Calculated properties

[HISS] AlGa4TlP6 [P3m1, #156]: single-crystal elastic constant C13 = 43.87 GPa, single-crystal elastic constant C33 = 189.2 GPa, single-crystal elastic constant C44 = 48.70 GPa, ν_VRH = 0.246, isotropic aggregate VP = 5.981 km s⁻¹, S-wave velocity of the polycrystalline material = 3.473 km s⁻¹
[PBEsol] YTi2S [R3m, #160]: single-crystal elastic constant C13 = 53.55 GPa, single-crystal elastic constant C33 = 131.7 GPa, single-crystal elastic constant C44 = 30.10 GPa, ν_VRH = 0.331, isotropic aggregate VP = 5.121 km s⁻¹, S-wave velocity of the polycrystalline material = 2.576 km s⁻¹
[LDA] AuLa2LiO2Se2 [P-4m2, #115]: single-crystal elastic constant C13 = 58.61 GPa, single-crystal elastic constant C33 = 95.36 GPa, single-crystal elastic constant C44 = 29.94 GPa, ν_VRH = 0.307, isotropic aggregate VP = 4.117 km s⁻¹, S-wave velocity of the polycrystalline material = 2.173 km s⁻¹
[PBEsol] AlZn2LiO4 [I-42m, #121]: single-crystal elastic constant C13 = 109.8 GPa, single-crystal elastic constant C33 = 158.3 GPa, single-crystal elastic constant C44 = 77.64 GPa, ν_VRH = 0.329, isotropic aggregate VP = 6.525 km s⁻¹, S-wave velocity of the polycrystalline material = 3.296 km s⁻¹